Simulation summary

Q: What does r2SCAN give for the (11-20) surface plane of CaHgBr$_{2}$ (R-3m) (d$_{slab}$ = 6.2 Å)?
A: The electron affinity is 1.97 eV.

Task: estimate the vdW-DF2 result for the neutral Al vacancy ($\mathrm{V_{Al}}$) in NbRu$_{3}$Al$_{2}$ (P4/mmm) (supercell of 24 atoms).
Answer: N(E) within ~0.4 eV of E$_{F}$ 0.618 states/eV per atom

Q: What does PBEsol give for a thin film exposing the (110) face of Sr$_{5}$MgIn$_{4}$ (approx. thickness 9 Å, Al instead of the outermost In)?
A: The vacuum work function is 3.17 eV.

Task: estimate the rVV10 result for the neutral I vacancy ($\mathrm{V_{I}}$) (site 2 of 2) in AgI (P6$_{3}$mc) (supercell of 32 atoms) (remark: doubtful: the moment doesn't fit the electron count, so bands are partly filled on this k-mesh).
Answer: net spin magnetization integrated over the cell 0.553 Bohr magnetons and largest local spin magnetic moment μ$_{spin}$ 0.056 Bohr magnetons